{"compound": "half-Heusler NiMgSb", "system": "monocrystalline with (001) top facet, current flow in the plane of that facet and normal to [110], zero surface specularity", "method": "r2SCAN + a Boltzmann size-effect model", "remark": "not checked against measurements; its bulk resistivity comes from a calculation that missed its lab check", "square-wire resistivity at 295 K (5 nm wide) [μΩ cm]": 31.4, "square-wire resistivity at 295 K (10 nm wide) [μΩ cm]": 19.6, "square-wire resistivity at 295 K (20 nm wide) [μΩ cm]": 13.7}
{"compound": "amorphous In-Ga-Zn-O (In:Ga:Zn = 1:3:2)", "system": "Ga atom (neighbours O at 1.83, 1.85, 1.86 and 1.90 Å; nearest metal Zn at 2.90 Å; 4.49 Å from the defect) at an O vacancy (charge +1; the missing O was bonded to 2 In, 1 Ga and 1 Zn; nearest metals In at 2.1 Å, Zn at 2.2 Å, In at 2.4 Å, Ga at 3.0 Å and Zn at 3.1 Å)", "method": "LAK on r2SCAN geometries", "remark": "a learned potential made the glass; this form is never the stable one in HSE06", "net s spin on the atom (in its PAW sphere) [electrons]": 0.005, "net p spin on the atom (in its PAW sphere) [electrons]": 0.004, "net d spin on the atom (in its PAW sphere) [electrons]": 0.001}
{"compound": "Ru (0001), bare", "system": "reaction [C5HF6O2]* + Ru(EtCp)2 → EtCp* + [C5HF6O2]Ru(EtCp)* (Ru(EtCp)2 = bis(ethylcyclopentadienyl)ruthenium) at a full inhibitor layer of hexafluoroacetylacetone (enol) (bound by Hhfac → C5HO2F6* + ½ H2; 2.5 per nm²), 1.57 nm² slab cell, gas phase at 10 Pa", "method": "transition-state theory on optB88-vdW//r2SCAN+rVV10", "remark": "not checked against measurements; from a constrained structure, not a true saddle; its electronic state is in doubt; with estimated vibrations", "log10 of the rate constant of the reaction from the adsorbed state in s⁻¹ (250 °C)": -43.6}
{"compound": "W (110), bare", "system": "reaction [C6H5N]H* + Mo(NMe2)4 → [C6H5N]Mo(NMe2)3* + HNMe2 (Mo(NMe2)4 = tetrakis(dimethylamido)molybdenum) at a full inhibitor layer of aniline (bound by aniline → C6H6N* + ½ H2; 2.0 per nm²), slab cell with a surface area of 1.48 nm²", "method": "optB88-vdW//r2SCAN+rVV10", "remark": "not checked against measurements", "transition-state energy (relative to the separated reactants) [eV]": 0.05, "activation barrier (from the adsorbed state) [eV]": 1.12, "reaction energy (from the separated reactants to the adsorbed products) [eV]": -1.31, "reaction energy (from the separated reactants to the separated products) [eV]": -1.29}